DFT results

initially bare α-Al2O3(0001), then modified (O replaced by 2 Cl: 5.1 per nm²), recoil ejection of AlCl2 from the surface, kick along the outward normal to the group AlCl2 as a whole, which has 2 Al-Cl bonds to the surface and whose Al lies 1.59 Å below the highest atom, 1.37 nm² cell at 0 K, one trajectory after a recoil of 4.294 eV, the departing fragment being the kicked atoms with any ligands that hung on them, less any that have broken away by r²SCAN molecular dynamics (remark: may be off, as the trajectory didn't conserve energy well) => Δz of the departing fragment at 20.04 fs 0.56 Å, Δz of the departing fragment at 41.04 fs 1.04 Å, Δz of the departing fragment at 74.04 fs 1.51 Å
amorphous HfO<sub>2</sub> surface with 6.7 nm⁻² OH, modified by OH→Cl replacement at 6.7 nm⁻², recoil ejection of HfCl from the surface, outward normal recoil of the entire HfCl group, E = 15.26 eV (2 Hf-O + 3 Hf-Cl bonds to the substrate, Hf depth 2.37 Å from the topmost atom), 1.19 nm² lateral cell, 0 K, 1 trajectory, ejected fragment = kicked atoms + ligands carried along − any that split off by r²SCAN molecular dynamics (remark: a learned potential made the glass) => Δz of the departing fragment at 15.14 fs 0.55 Å, Δz of the departing fragment at 31.43 fs 1.08 Å, Δz of the departing fragment at 48.28 fs 1.54 Å, Δz of the departing fragment at 68.64 fs 2.01 Å, Δz of the departing fragment at 95.64 fs 2.52 Å, Δz of the departing fragment at 126.54 fs 3.01 Å
α-quartz SiO2(0001) with 9.7 geminal silanols per nm², then modified (OH replaced by Cl: 0.7 per nm²), recoil ejection of SiCl(OH) from the surface, kick along the outward normal to the group SiCl(OH) as a whole, which has 2 Si-O bonds to the surface and whose Si lies 1.60 Å below the highest atom, 1.44 nm² cell at 0 K, one trajectory after a recoil of 21.83 eV, the departing fragment being the kicked atoms with any ligands that hung on them, less any that have broken away by r²SCAN molecular dynamics => Δz of the departing fragment at 7.49 fs 0.53 Å, Δz of the departing fragment at 15.15 fs 1.02 Å, Δz of the departing fragment at 24.83 fs 1.54 Å, Δz of the departing fragment at 35.63 fs 2.01 Å, Δz of the departing fragment at 50.92 fs 2.51 Å, Δz of the departing fragment at 68.92 fs 3.01 Å